Calculated properties

PBEsol run on trigonal WRh2O6 (space group No. 162) finished: energy of formation = -1.35 eV/atom
an optimally tuned hybrid with spin-orbit coupling run on trigonal HgSb2O6 (space group No. 162) finished: calculated band gap = 2.63 eV
r2SCAN+rVV10 run on BiSnI5 (space group C2/m) finished: shear modulus = 6 GPa, Young's modulus = 16 GPa
r2SCAN+U run on Ba2ThN2 (space group R-3m) finished: net moment = 0.00 μB/atom
r2SCAN run on magnesia finished: density = 3.63 g/cm³, energy above competing phases = -1584 meV/atom, cohesive energy = 5.26 eV/atom; vs experimental value: density = 3.6 g/cm³ (periclase, cubic), cohesive energy = 5.2 eV per atom (from formation heats)
r2SCAN run on (010)-oriented orthorhombic Al2AsP surface (space group No. 26) finished: surface energy = 0.80 J/m2
r2SCAN run on rhombohedral Tc23Ti3Si3 (space group No. 160) finished: bulk modulus = 277 GPa
HSE06 run on monoclinic TiNbO7P (space group No. 4) finished: calculated band gap = 3.93 eV